First-principles data

substrate-free 1L 2H-MoTe2 with one Ti adatom | hybrid DFT (HSE06) (remark: the same atoms are lower as another defect; such sites, shapes and spins missed their lab check) | height of the Ti atom above the outermost atomic plane (q = -1): 1.61 Å | Bader (QTAIM) charge of the Ti atom, q = -1: 0.96 e